Computed values

Q: What does HSE12 give for In₅MnPt₆ (Immm, #71)?
A: The average volume per atom is 17 Å³/atom.

Q: What does PET-OMat-S (machine-learned potential) give for AuAg (R-3m, #166)?
A: The average volume per atom is 18 Å³/atom.